RPBE run on Rh2Si in Pnma, Cl on Si's site (remark: not checked against measurements) finished: formation energy above that of the most favorable Cl site, at the Rh-rich extreme where the formation energy of a native defect falls to zero = 0.00 eV, formation energy above that of the most favorable Cl site, at the Si-rich extreme where the formation energy of a native defect falls to zero = 1.94 eV, ΔEf relative to the most stable Cl site (midpoint chemical potentials) = 0.00 eV
RPBE//rev-vdW-DF2 run on H-transfer step from adsorbed CH3C(CH2)N to the Mo(111) surface, CH3C(CH2)N* → CH3C(CH)N* + H* (remark: not checked against measurements) finished: surface reaction energy ΔE, each adsorbate in its own cell = -0.61 eV
r2SCAN+rVV10 run on free-standing (010) slab of monoclinic (P21/c) ZrO2 with 6 cation layers, each surface carrying 4 added H2O per 27 Å² (remark: the same calculation in HSE06 missed its lab check; some molecules are loosely bound and turn easily; sensitive to the arrangement of H; the k-mesh can miss a band edge) finished: ionization energy from the bulk VBM averaged over both surfaces = 6.87 eV
r2SCAN ΔSCF on r2SCAN+rVV10 geometries run on pristine NiAl(110), O atom (in CO; bonded to C) of reacted Ni(CO)4 (split into C3NiO3 (on Al and Ni) and CO (on Ni)), coverage = 1.08/nm2 (remark: not checked against measurements; other products may be lower) finished: O 1s core-level shift (CLS) from O bound to C in gas-phase Ni(CO)4 after conversion to the vacuum scale by adding the adsorbate-free surface's work function = -3.08 eV, O 1s initial-state shift vs. C-bound O in Ni(CO)4(g), adsorbate-free surface work function added = -0.19 eV, final-state component ΔE_final of the O 1s shift from O bonded to C in Ni(CO)4 gas, after addition of the work function of the surface without adsorbate = -2.89 eV
PBEsol on r2SCAN geometries run on Al3Sc in #221, Co substituting for Sc, rich conditions defined by equilibrium with the elemental solids or by vacancy formation energies falling to zero, other intermetallic or compound phases disregarded (remark: not checked against measurements) finished: Co impurity formation energy in the Al-rich limit, referenced to bulk Co = 0.36 eV, Co impurity formation energy in the Sc-rich limit, referenced to bulk Co = 2.25 eV
HSE06 run on rutile SnO2, Fe substituting for Sn, charge +1, spin 3/2, about D2h symmetry, nucleus: Sn with 6 O at 2.06 to 2.08 Å, 5.74 Å from the atom with the most spin, mean of 8 alike (remark: the ground state is unsure) finished: local spin population from Voronoi analysis = 0.000 electrons
r2SCAN run on H interstitial in amorphous In-Zn-O (In:Zn = 5:1), simulation cell of 174 atoms, sample ID 2 (remark: a learned potential made the glass; not checked against measurements; the RPA puts such levels lower in energy; the trap may ionise in a larger cell) finished: trap depth below EC of the (+1/-1) level, with the energetically preferred site taken for each charge = -1.19 eV
RPBE//rev-vdW-DF2 run on the reaction CH2C(C)CHC* → CH2CCHC* + C* on Ru(0001) precovered with 9.8 O per nm², 1.02 nm² cell (remark: the layer rearranges into a higher form than its reference, and a lower one may exist; the barrier may be too high, as the path starts above the reactants' lowest state) finished: energy barrier for the surface reaction from the adsorbed initial state = 2.09 eV, reverse activation barrier from the separately adsorbed products = 0.94 eV
PBE0-D3(BJ)//ωB97X-D3(BJ) run on gas-phase dissociative electron attachment e⁻ + TeH(tBu) → TeH + tBu⁻ (remark: not checked against measurements) finished: 0 K thermochemical threshold energy = 2.14 eV
ωB97M-V/SMD//B3LYP-D4 run on cleavage of the Si–Si bond in the Si cluster model SiH2(OH)-SiH2OH by HF in water, 3 additional explicit water molecules, 1 M etchant, associative mechanism (remark: this method missed its lab check) finished: electronic energy of the post-reaction complex with respect to the separated reactants = -161.3 kJ/mol
ωB97M-V//PBE0-D3(BJ) run on the gas-phase reaction P(OSiMe3)3 → P(OSiMe3)2 + OSiMe3 (remark: not checked against measurements) finished: bond-breaking enthalpy at 298 K = 459.4 kJ/mol, ΔG (298 K, 1 bar) = 396 kJ/mol, ΔG (500 K, 1 bar) = 350 kJ/mol, ΔG (700 K, 1 bar) = 305 kJ/mol
r2SCAN+rVV10 run on pristine anatase TiO2(101), etch step *TiBr + HBr(g) → *TiBr-Br + H (on 1 O) (HBr splitting its H-Br bond; once the site has reacted with 1 HBr), in-plane cell area of 1.16 nm² finished: change in zero-point energy upon adsorption, before reaction = 0.03 eV
r2SCAN run on Rh in #225, free-standing (100) slab, 1.14 nm thick,, thickness: 6 atomic layers, adsorbate: F (ordered, top side only), coverage: 6.9 atoms/nm² finished: geometry-optimised interlayer separation (layers 1 and 2 from the top) = 1.858 Å, geometry-optimised interlayer separation (layers 2 and 3 from the top) = 1.894 Å, geometry-optimised interlayer separation (layers 3 and 4 from the top) = 1.919 Å
r2SCAN with HSE06 band edges run on c-In2O3, Mn substituting for In, 24d Wyckoff site, 6-fold oxygen coordination, average distance 2.19 Å, chemical potentials equal to those of the pure elements (remark: a lower state may be missing; not checked against measurements) finished: defect formation energy at mid-gap = -1.11 eV, energetically most favorable charge state, Fermi level halfway between VBM and CBM = 1 e
CCSD(T)//ωB97X-D3(BJ) run on the gas-phase dissociative ionization e⁻ + FeCl2(CO) → FeCl2 + CO⁺ + 2 e⁻ (remark: not checked against measurements) finished: 0 K thermochemical threshold energy = 14.52 eV
r2SCAN run on ZnTe in #216, perfect dislocation with an angle of 60° between Burgers vector and line direction, b = 1/2⟨110⟩, ξ ∥ ⟨110⟩, (111) glide plane, most favourable core geometry identified, periodic array of dipoles with cores spaced 20 Å (remark: not checked against measurements) finished: minimum bond angle at the Zn core = 89 degrees, θ_max at the Zn core = 145 degrees, minimum relative change in atomic Voronoi volume at the Zn core, relative to bulk = -6.6 %, max[(V_Voronoi − V_bulk)/V_bulk] over atoms at the Zn core = 28.4 %
RPBE//rev-vdW-DF2 run on reaction Ni(CH3N(CH3)CH2C(CH3)O)* → Ni* + CH3N(CH3)CH2C(CH3)O* on Ni/Si-terminated NiSi(111) (remark: the barrier may be too low, as DFT didn't follow the whole path) finished: energy barrier for the surface reaction from the adsorbed initial state = 0.80 eV
r2SCAN ΔSCF on r2SCAN+rVV10 geometries run on InGaZnO4 (amorphous, bare surface), surface Ga atom (bonded to 4 O, and to S of the adsorbate; 1.7 Å below the adsorbate-free surface's top heavy atom) beside intact adsorbed EtSH, coverage = 0.86/nm2 (remark: its lab check passed, but had no case like this; one small patch, and a learned potential made the glass; its calibration, in a metal, may not carry over; at best metastable, as a reacted form is lower) finished: Ga 2p3/2 BE (vs. E_vac of the adsorbate-free surface, one-point calibration to experiment) = 1122.80 eV
DD-r2SCAN run on beta-Si3N4 in P63/m, Si on N's site next to a vacancy of N, on the N site with 3 Si neighbours at a mean 1.73 Å and the N site with 3 Si neighbours at a mean 1.74 Å, net spin 1 μB at charge +1 and 0 μB at charge 0, in a metastable form at charge 0 (remark: such values missed their lab check) finished: emission linewidth at 0 K for electron capture by the +1 charge state = 0.61 eV, PL FWHM (0 K, hole capture, initial charge 0) = 0.60 eV
HSE06 run on Si, pair made of a H interstitial and Se on a lattice site, total magnetic moment 0 μB for q = +1 and 1 μB for q = 0 (remark: depends on the cell's size; from an extrapolated curve; such barriers missed their lab check, and real ones can be far lower) finished: classical electron-capture energy barrier from the crossing of the configuration-coordinate curves, initial charge +1 = 0.00 eV
rev-vdW-DF2 on r2SCAN+rVV10 geometries run on one Sc atom on a suspended graphene membrane with two adjacent carbon atoms missing (remark: not checked against measurements; leaving the opening costs more) finished: through-sheet diffusion barrier from where the atom lands = 1.08 eV
detailed balance with unit sticking on optB88-vdW//rev-vdW-DF2 run on AlI* on Al/Ir-terminated IrAl(110) (remark: the same calculation in rev-vdW-DF2 missed its lab check on binding energies) finished: log10 k_des (s⁻¹) at 200 °C = -18.2, log10 k_des (s⁻¹) at 300 °C = -12.2, log10 k_des (s⁻¹) at 400 °C = -8.0
r2SCAN run on amorphous In-Ga-Zn-O (In:Ga:Zn = 2:1:1), Zn atom (bonded to 4 O; 2.56 Å from the defect) at interstitial H (charge -1; as a hydroxyl; nearest metals Ga at 2.3 Å, Ga at 2.4 Å, Zn at 2.6 Å, Zn at 2.6 Å and Zn at 2.6 Å) (remark: not checked against measurements; a learned potential made the glass; it may ionize in a larger cell; metals trap two of the electrons, and in HSE06 such forms are almost never as stable as charge +1; without the cell's charged background, about 0.2 eV higher per unit of positive charge; with the core hole its sign may differ) finished: Zn 1s XPS binding energy shift (initial-state approximation) referenced to the mean of all Zn sites in the defect-free film = 0.69 eV, defect-induced initial-state shift in the Zn 1s binding energy of the same atom = 0.53 eV
HSE06 run on GaP, W substituting for Ga, total magnetic moment 1 μB for q = 0 and 0 μB for q = -1 finished: (0/−) acceptor level above the valence band = 1.54 eV, (0/−) acceptor level below the conduction band = 0.72 eV
transition-state theory on rev-vdW-DF2//r2SCAN+rVV10 run on amorphous Ta2O5 (4.7 OH per nm²) that has undergone O-H* + MoO2Cl2 → O-MoO2Cl* + HCl, H2 adsorbed, supercell area of 1.27 nm² (remark: not checked against measurements; one patch of a glass that a learned potential made; the precursor's own reaction is doubtful; the reference surface relaxed to a lower form; the slab has a lower form) finished: log10(k_des/s⁻¹) for molecular desorption at 350 °C = 13.1, log10(k_des/s⁻¹) for molecular desorption at 450 °C = 13.0
HSE06-D3(BJ)//r2SCAN+rVV10 run on otherwise clean germanium (001)-(2×1) surface, reaction SiH2* → Si* + H2(g) (elimination from an adsorbed fragment; the group's H leaves with one of its own H atoms) bridging the two atoms of one dimer (Ge and Ge), surface supercell of 2.56 nm² (remark: not checked against measurements; a higher saddle may lie on the way; the saddle covers only part of the step) finished: barrier height = 1.69 eV, reverse barrier height with respect to the products in their adsorbed state = 0.41 eV
HSE06 on r2SCAN geometries run on amorphous In-Ga-Zn oxide (In:Ga:Zn = 5:1:3), O vacancy (charge +1; the missing O was bonded to 2 In, 1 Ga and 1 Zn; nearest metals Ga at 1.8 Å, Zn at 2.0 Å, In at 2.5 Å, In at 3.0 Å and Ga at 3.5 Å) (remark: not checked against measurements; a learned potential made the glass; this form is never the stable one in HSE06) finished: rms EPR linewidth ΔB_rms (whole pattern, In, Ga and H hyperfine structure) = 56.5 mT, square root of the second central moment of the full EPR spectrum due to In, Ga and H hyperfine interactions without the nucleus contributing most = 5.9 mT, spin participation number divided by the number of atoms in the cell (N ≈ 170) = 0.038
LAK on r2SCAN geometries run on amorphous oxide of In and Ga in the atomic ratio 1:2, O atom (neighbours Ga at 1.82 Å (which has 3 O), Ga at 1.92 Å (4 O), In at 2.11 Å (6 O); 3.21 Å from the defect) at an O vacancy (charge +1; the missing O was bonded to 3 Ga; nearest metals Ga at 2.0 Å, Ga at 2.1 Å, Ga at 2.4 Å, Ga at 2.8 Å and Ga at 3.3 Å) (remark: a learned potential made the glass; this form is never the stable one in HSE06) finished: s-like net spin within the atom's PAW radius = 0.003 electrons, p-electron spin moment of the atom within its PAW sphere = 0.044 electrons
r2SCAN run on CdTe in #216, coherent (111) twin boundary, rotational twin, 2% biaxial compressive strain in-plane, periodic images 34 Å apart (remark: not checked against measurements; a shift away from the gap comes only from the repetition) finished: calculated BGN = -0.003 eV, ΔE_VBM (E_VBM minus that of the perfect crystal) = 0.002 eV, conduction band offset relative to the perfect crystal (positive upward) = 0.005 eV
optB88-vdW//rev-vdW-DF2 run on reaction SiH4* + Cl* → SiH3* + HCl* on Si-terminated C54-TiSi2(111) precovered with 10.3 Cl per nm², A = 1.36 nm² (remark: not checked against measurements; the surface itself rearranges; the layer rearranges into a lower form than its reference; an adsorbed state may be short-lived; the layer has a lower arrangement that the search missed; may include a further rebuilding of the surface) finished: surface reaction energy ΔE, each adsorbate in its own cell = 0.94 eV
r2SCAN run on Si-terminated fluorite CoSi2(111) / CsCl-type RhAl(110) junction, listed from the bottom up, strained by up to 2%, each crystal's close-packed rows turned from the last one's by 9° (remark: an idealized interface) finished: net charge per unit area of the bottom CoSi2 from Bader analysis = -1.2 e/nm², net Bader charge per area of the upper RhAl = 1.2 e/nm²
RPBE-D3//r2SCAN+rVV10 run on atomic F adsorbed on α-quartz SiO2(0001) with 9.7 geminal silanols per nm², adsorbate loading of 0.70 per nm² (remark: the same calculation in r2SCAN+rVV10 missed its lab check; a bond of the surface opens) finished: Ead (negative values indicate attraction to the surface) = -0.90 eV, binding energy relative to ½ F2 (negative = more stable than ½ F2) = 0.08 eV